Q: What does GGA-PBEsol give for hexagonal ZrMnGe (space group P-62m)?
A: The V/N is 16 Å^3/atom.